At the DFT-r2SCAN level, Ti_Ga in GaSb-I (most stable configuration of each charge state) (remark: not checked against measurements) shows an isotropic principal value of the elastic dipole (positive if it expands the crystal) (charge -1, Fermi level at the valence band top) of 2.7 eV.

According to r2SCAN on r2SCAN+rVV10 geometries, a C atom (in C5H5MgO3; bonded to H and 2 C; C-C 1.36 to 1.46 Å) of the adsorbed product of the step O-Mg(C5H5)* + O3 → O-Mg(C5H5O3)* (earlier: MgCp2 binds at O-H and loses Cp as CpH) on hydroxylated (111)-oriented MgO slab with 13.1 bridged OH groups per nm² (adsorbed at an areal density of 1.09/nm²) (remark: the product may have lower forms) has a Bader charge of C (ground state) of -0.08 e, a Bader charge of C (with the core hole, counting its charge) of -1.19 e and an adsorbate's gain of Bader electrons with the core hole (which overstates the charge transfer) of 0.11.